CuCo5Ge3 (P63/mcm); r²SCAN; DOS within ~0.4 eV of E_F: 0.629 states/eV per atom; spin polarization P close to the Fermi level: -28.74 %; largest single-site spin moment (m_max): 1.374 μ_B
Ti2TaMoGeSi (Pm), +1.2% shear deformation between [001] and [010]; PBEsol; DOS within ~0.4 eV of E_F: 0.686 states/eV per atom; strain energy: 0.963 meV per atom; shearing stress: 1.690 GPa